Calculated properties

rutile TiO2 in P42/mnm, #136, F(O)–Al(Ti) pair, charge +1, spin 1/2, about C1 symmetry, nucleus: Ti with 6 O at 1.86 to 2.16 Å, 2.16 Å from the atom with the most spin by HSE => ⁴⁷Ti isotropic hyperfine coupling constant 2.89 MHz, A_dip(⁴⁷Ti) (A∥ = A_iso + 2A_dip) -0.15 MHz, nuclear quadrupole coupling constant CQ of ⁴⁷Ti -20.7 MHz, EFG asymmetry parameter η 0.74, local spin population from Voronoi analysis -0.019 electrons, site-projected net spin of s character (PAW sphere) -0.001 electrons